Computed values

| crystal | symmetry | system | functional | result |
|---|---|---|---|---|
| Li2TiWO6 | P4/m | - | PBEsol | elastic constant C33 495.1 GPa; elastic constant C44 75.93 GPa |
| CdI2-type MgBr2 | P-3m1 | - | r2SCAN+D3(BJ) | elastic constant C33 24.18 GPa; elastic constant C44 6.47 GPa; Poisson's ratio (Hill average) 0.247 |
| tetragonal InGa2P3 | I-4m2 | - | PBEsol | elastic constant C33 120.3 GPa; elastic constant C44 55.55 GPa; Poisson's ratio (Hill average) 0.263; Vickers hardness (empirical estimate) 6.630 GPa; longitudinal speed of sound in a polycrystal 5.559 km/s; transverse speed of sound in a polycrystal 3.153 km/s |
| rhombohedral Cd6SSe5 | R3 | - | r2SCAN | elastic constant C33 83.17 GPa; elastic constant C44 13.16 GPa; Poisson's ratio (Hill average) 0.368; longitudinal speed of sound in a polycrystal 3.676 km/s; transverse speed of sound in a polycrystal 1.677 km/s; elastic Debye temperature 184.8 K |
| wurtzite ZnSe | P63mc | - | PBE | elastic constant C33 111.8 GPa; elastic constant C44 22.61 GPa |
| tetragonal ordered AlP0.5As0.5 | P-4m2 | - | PBE | elastic constant C33 114.9 GPa; elastic constant C44 56.77 GPa; Poisson's ratio (Hill average) 0.249; Vickers hardness (empirical estimate) 6.724 GPa; longitudinal speed of sound in a polycrystal 6.678 km/s; transverse speed of sound in a polycrystal 3.861 km/s |
| rhombohedral Zn2AsI | R3m | - | PBEsol | elastic constant C33 31.78 GPa; elastic constant C44 4.85 GPa |
| tetragonal ordered In0.5Al0.5Sb | P-4m2 | - | revPBE+D3(BJ) | elastic constant C33 71.29 GPa; elastic constant C44 31.97 GPa; Poisson's ratio (Hill average) 0.288; Vickers hardness (empirical estimate) 3.735 GPa; longitudinal speed of sound in a polycrystal 4.035 km/s; transverse speed of sound in a polycrystal 2.201 km/s |
| tetragonal ordered CdS0.5Se0.5 | P-4m2 | - | PBEsol | elastic constant C33 69.75 GPa; elastic constant C44 23.97 GPa; Poisson's ratio (Hill average) 0.369; longitudinal speed of sound in a polycrystal 3.871 km/s; transverse speed of sound in a polycrystal 1.766 km/s; elastic Debye temperature 199.4 K |
| bulk Janus 3R-MoSSe | - | - | PBE+D3(BJ) | elastic constant C33 60.81 GPa; elastic constant C44 25.15 GPa; Poisson's ratio (Hill average) 0.202 |
| trigonal SrMg2Bi2 | P-3m1 | in the unit cell of CaMg2Bi2 | r2SCAN | elastic constant C33 78.18 GPa; elastic constant C44 32.69 GPa; Poisson's ratio (Hill average) 0.249; longitudinal speed of sound in a polycrystal 3.761 km/s; transverse speed of sound in a polycrystal 2.175 km/s; elastic Debye temperature 231.2 K |
| tetragonal PtCoAl4 | I422 | - | RPBE | elastic constant C33 197.5 GPa; elastic constant C44 44.22 GPa; Poisson's ratio (Hill average) 0.359 |